At the r2SCAN meta-GGA level, a (101) slab of IrPtSn₄ in P4/mmm, tetragonal (11.1 Å thick film) shows a work function Φ of 4.37 eV.
At the HSE06 hybrid DFT level, CrSn₂ in Fddd, orthorhombic (remark: not the ground state) shows a maximum spin magnetic moment on a single atom of 3.727 Bohr magnetons.
According to r2SCAN meta-GGA, the (110) surface of Mo2C in Pbcn (7.4 Å film) has an average nearest-neighbor distance of 2.032 Å, a vertical distance between the film's topmost and bottommost nuclei of 6.112 Å and a separation of the closest pair of atoms of 1.964 Å.
According to HSE06 hybrid DFT, Li substituting for Al in MoSi2-type Au2Al in I4/mmm (1 in 9) has a substitutional energy of -0.53 eV.
According to r2SCAN meta-GGA, a (100) slab of La₂Ni₂In in P4/mbm, tetragonal (11.3 Å thick film) has a work function Φ of 2.58 eV.
According to TM, Pt incorporated on the Ir sublattice in A15 Mo₃Ir (1-in-8 replacement) (remark: doubtful: it includes the strain energy of another functional's geometry) has a substitutional energy of -0.02 eV.
At the rMS-RPBEl level, a neutral vacant Pt site (site 2 of 6) in W₃Pt₁₁ in Pm, monoclinic (calculated in a cell of 28 atoms) shows a N(E) within ~0.4 eV of EF of 0.698 states/eV per atom.
According to GGA-PBEsol, the (11-20) surface of SrCaZn2Si2 in P-3m1 (10.5 Å film) has a surface formation energy of 1.12 J m⁻².
According to SevenNet-0 (machine-learned potential), Mn2Co8Al5In in P2/m has a polycrystalline transverse sound velocity of 2.863 km/s and a Debye temperature from elastic constants of 417.6 K.
As measured, Al2O3 (phase not stated) has a formation enthalpy of -400 kcal/mol (approximate value). According to DFT-LDA, θ-Al2O3 in C2/m has a ΔHf of -3.35 eV per atom.
At the rev-vdW-DF2 level, a neutral vacant N site (site 3 of 4) in Al₃N₂As in P3m1, trigonal (calculated in a cell of 36 atoms) shows a N(E) within ~0.4 eV of EF of 0.202 states/eV per atom.
At the DFT-LDA level, Cl incorporated on the S sublattice (next to 3 Cr and 1 Mg) in Mg₂InCr₃S₈ in R3̄m, rhombohedral (1-in-16 replacement) (remark: not the ground state) shows a M_tot per cell of 18.97 Bohr magnetons and a maximum spin magnetic moment on a single atom of 3.463 Bohr magnetons.